{"formula": "ScB7N8", "sg": "Amm2", "xc": "GFN1-xTB (tight binding)", "cell volume per atom [Å³/atom]": 8.7}